Calculated properties

Within PBEsol on HSE06 geometries, N at an interstitial site in bixbyite In2O3 (Ia-3, No. 206) (charge +2, spin 1/2, about C1 symmetry, nucleus: In with 5 O at 2.11 to 2.16 Å, 3.28 Å from the atom with the most spin) is found to have a ¹¹⁵In nuclear quadrupole coupling constant of 228 MHz and a spin density integrated over the atom's Voronoi cell of 0.009 electrons.

The Ca-In pair (Ca_Ga–In_Ga) in wurtzite GaN (P63mc, No. 186) (charge 0, spin 1/2, about C1 symmetry, nucleus: In with 4 N at 2.07 to 2.12 Å, part of the defect, 4.89 Å from the atom with the most spin) was studied in PBEsol on HSE06 geometries, where its ¹¹⁵In nuclear quadrupole coupling constant equals -89.0 MHz and its spin density integrated over the atom's Voronoi cell equals 0.000 electrons.

Within r2SCAN on HSE06 geometries, the Li-W pair (Li_Zn–W_In) in InGaZnO4 (P2/m, No. 10) (Ga and Zn ordered in rows, charge 0, spin 1, on the In site with 6 O at a mean 2.19 Å, about C1 symmetry, nucleus: In with 6 O at 2.14 to 2.24 Å, 3.35 Å from the atom with the most spin) (remark: sensitive to the k-mesh) is found to have a ¹¹⁵In nuclear quadrupole coupling constant of 150 MHz and a spin density integrated over the atom's Voronoi cell of 0.021 electrons.